Ir(111) (clean surface), Cl atom (bonded to W, and to Ir of the surface; Cl-W 2.40 Å, Cl-surface Ir 2.40 Å; one of 2 alike) of intact adsorbed WCl5, coverage 0.98 per nm² by RPBE ΔSCF on r2SCAN+rVV10 geometries (remark: not checked against measurements) → ΔBE(Cl 2p3/2) vs. Cl bonded to H in HCl(g) (adsorbate-free surface work function Φ added) -3.45 eV
bare Si(100), with buckled dimers (p(2×2)), Cl atom (in Cl3W; bonded to W) of reacted WCl5 (split into Cl3W (on Si) and 2 × Cl (on Si)), coverage 0.85 per nm² by r2SCAN ΔSCF on r2SCAN+rVV10 geometries (remark: not checked against measurements; other products may be lower; less sure, as electrons probably drifted into a level that the hole pulls down) → Cl 2p3/2 binding energy minus that of Cl bonded to H in gaseous HCl -3.49 eV, final-state effect on the Cl 2p3/2 core-electron binding energy shift from Cl bonded to H in gaseous HCl -3.68 eV
(1̄11)-oriented monoclinic HfO₂ after surface hydroxylation (2.3 × 10¹⁴ terminal and 2.3 × 10¹⁴ bridging OH groups/cm²), Cl atom (bonded to Ge, and to Hf of the surface) of intact adsorbed GeCl4, coverage 0.76 per nm² by PBEsol ΔSCF on r2SCAN+rVV10 geometries (remark: not checked against measurements; at best metastable, as a reacted form is lower) → Cl 2p3/2 binding energy minus that of Cl bonded to Ge in gaseous GeCl₄ -2.73 eV
bare Ge(100) p(2×2) surface with tilted dimers, Cl atom (bonded to Ge of the surface) of the adsorbed product of the step AlCl3 → AlCl2* + Cl*, coverage 0.78 per nm² by HSE06 ΔSCF on r2SCAN+rVV10 geometries (remark: not checked against measurements; the product may have lower forms) → Cl 2p3/2 binding energy minus that of Cl bonded to Al in gaseous AlCl₃ -3.44 eV
Si0.5Ge0.5(100)-(2×1), with one H on each dimer atom, Cl atom (in Cl3In; bonded to In, and to Si of the surface) of reacted InCl3 (inserted into a surface Ge-Si bond), coverage 0.82 per nm² by HSE06 ΔSCF on r2SCAN+rVV10 geometries (remark: not checked against measurements; one random arrangement of the alloy; other products may be lower) → Cl 2p3/2 binding energy minus that of Cl bonded to In in gaseous InCl₃ -1.59 eV
W(110) (clean surface), Cl atom (bonded to Ti, and to W of the surface; one of 4 alike) of intact adsorbed TiCl4, coverage 0.88 per nm² by r2SCAN ΔSCF on r2SCAN+rVV10 geometries (remark: not checked against measurements; at best metastable, as a reacted form is lower) → ΔBE(Cl 2p3/2) vs. Cl bonded to Ti in TiCl₄(g) (adsorbate-free surface work function Φ added) -2.34 eV, Cl 2p3/2 BE shift, initial-state part (adsorbate-free surface WF added, reference: Cl bonded to Ti in gas-phase TiCl₄) 0.05 eV, Cl 2p3/2 BE shift due to final-state effects, referenced to Cl bound to Ti in TiCl₄ vapor (WF of the adsorbate-free surface added to the BE) -2.39 eV
Al(111) (clean surface), Cl atom (bonded to Si) of intact adsorbed SiHCl3, coverage 0.91 per nm² by r2SCAN ΔSCF on r2SCAN+rVV10 geometries (remark: not checked against measurements; partly dissociated, with a bond stretched by over 18%; at best metastable, as a reacted form is lower; a charge-transfer final state, so the main line may lie higher) → ΔBE(Cl 2p3/2) vs. Cl bonded to Si in SiHCl₃(g) (adsorbate-free surface work function Φ added) -3.33 eV, Cl 2p3/2 BE shift due to final-state effects, referenced to Cl bound to Si in SiHCl₃ vapor (WF of the adsorbate-free surface added to the BE) -2.29 eV
gaseous aluminium trichloride (AlCl3), Cl atom (bonded to Al; one of 3 alike), isolated molecule by all-electron r2SCAN ΔSCF on r2SCAN+rVV10 geometries (remark: its lab check passed, but lacked some of these elements) → Cl 2p3/2 binding energy minus that of Cl bonded to H in gaseous HCl -0.93 eV
clean Cu₂O(111), Cl atom (bonded to 2 Cu of the surface; one of 2 alike) of reacted Si2Cl6 (split into Cl4Si2 (on Cu and O) and 2 × Cl (on Cu)), coverage 0.81 per nm² by r2SCAN ΔSCF on r2SCAN+rVV10 geometries (remark: not checked against measurements; another termination may be more stable; the surface is metastable, as it has a lower form; other products may be lower) → Cl 2p3/2 binding energy minus that of Cl bonded to Si in gaseous Si₂Cl₆ -3.42 eV, initial-state contribution to the Cl 2p3/2 core-level shift relative to Cl bonded to Si in gas-phase Si₂Cl₆ -1.19 eV, final-state effect on the Cl 2p3/2 core-electron binding energy shift from Cl bonded to Si in gaseous Si₂Cl₆ -2.23 eV
clean TiN(100), Cl atom (bonded to Ti of the surface) of the adsorbed product of the step TaCl5 → TaCl4* + Cl*, coverage 0.86 per nm² by PBEsol ΔSCF on r2SCAN+rVV10 geometries (remark: not checked against measurements; the product may have lower forms) → ΔE_B(Cl 2p3/2) + Φ(adsorbate-free surface), relative to the average over 5 Cl bonded to Ta in gaseous TaCl₅ -5.17 eV
bare β-Si3N4(10-10), Cl atom (in Cl2Zr; bonded to Zr) of reacted ZrCl4 (split into Cl2Zr (on N and Si) and 2 × Cl (on Si)), coverage 0.76 per nm² by HSE06 ΔSCF on r2SCAN+rVV10 geometries (remark: not checked against measurements; other products may be lower) → Cl 2p3/2 binding energy minus that of Cl bonded to Zr in gaseous ZrCl₄ -0.94 eV
clean bixbyite In₂O₃(111) surface, Cl atom (bonded to 2 In of the surface) of reacted SiCl4 (split into Cl3Si (on O) and Cl (on In)), coverage 0.56 per nm² by r2SCAN ΔSCF on r2SCAN+rVV10 geometries (remark: not checked against measurements; other products may be lower) → Cl 2p3/2 binding energy minus that of Cl bonded to Si in gaseous SiCl₄ -3.36 eV, initial-state contribution to the Cl 2p3/2 core-level shift relative to Cl bonded to Si in gas-phase SiCl₄ -1.47 eV, final-state effect on the Cl 2p3/2 core-electron binding energy shift from Cl bonded to Si in gaseous SiCl₄ -1.89 eV
TaN(100) (cubic, clean, distorted), Cl atom (in Cl2Ge; bonded to Ge, and to Ta of the surface; one of 2 alike) of reacted GeCl4 (split into Cl2Ge (on Ta) and 2 × Cl (on Ta)), coverage 0.65 per nm² by RPBE ΔSCF on r2SCAN+rVV10 geometries (remark: not checked against measurements; the thin slab distorts; the surface is metastable, as it has a lower form; the slab is probably too thin, so it may be 0.4 eV off; other products may be lower) → ΔBE(Cl 2p3/2) vs. Cl bonded to Ge in GeCl₄(g) (adsorbate-free surface work function Φ added) -4.31 eV
OH/H-terminated AlN(101̄0) (one OH on each top-layer Al, one H on each top-layer N), Cl atom (bonded to Mo; one of 2 alike) of intact adsorbed MoO2Cl2, coverage 1.08 per nm² by r2SCAN ΔSCF on r2SCAN+rVV10 geometries (remark: not checked against measurements; the surface is metastable, as it has a lower form) → Cl 2p3/2 binding energy minus that of Cl bonded to Mo in gaseous MoO₂Cl₂ -3.07 eV, initial-state contribution to the Cl 2p3/2 core-level shift relative to Cl bonded to Mo in gas-phase MoO₂Cl₂ -1.95 eV, final-state effect on the Cl 2p3/2 core-electron binding energy shift from Cl bonded to Mo in gaseous MoO₂Cl₂ -1.12 eV
clean GaN(101̄0), Cl atom (in CH3AlCl; bonded to Al, and to Ga of the surface) of reacted AlMe2Cl (split into CH3AlCl (on Ga and N) and CH3 (on Ga)), coverage 1.01 per nm² by HSE06 ΔSCF on r2SCAN+rVV10 geometries (remark: not checked against measurements; other products may be lower) → ΔBE Cl 2p3/2 vs. gaseous AlMe2Cl reference (Cl bonded to Al) -0.90 eV
bare β-Ga2O3(010), Cl atom (bonded to 2 Ga of the surface) of reacted TaCl5 (split into Cl4Ta (on Ga and O) and Cl (on Ga)), coverage 0.73 per nm² by HSE06 ΔSCF on r2SCAN+rVV10 geometries (remark: not checked against measurements; the surface is metastable, as it has a lower form; other products may be lower) → Cl 2p3/2 binding energy shift with respect to the mean Cl bonded to Ta in the free TaCl₅ molecule (5 atoms) -0.47 eV